MnNa<sub>5</sub>O<sub>5</sub> (space group C2/c, no. 15) (opposite spins on successive (001) layers) was studied in GGA-PBEsol, where its largest spin moment on one atom equals 1.786 μB and its energy relative to the ferromagnetic start equals 0.78 meV per Mn atom.

bismuth (space group P4/nmm, no. 129) (at 3 gigapascals) was studied in r²SCAN, where its calculated band gap equals 0.00 eV. When Bi (phase not stated) is measured, the band gap is 0.8 eV (monolayer, planar honeycomb bonded to SiC(0001), topologically nontrivial gap).

Hf2N2O (space group C2/m) was studied in r²SCAN, where its calculated smallest direct gap equals 2.694 eV.

BaPbCrNbO6 (space group F-43m) was studied in PBE+U, where its largest spin moment on one atom equals 2.635 μB.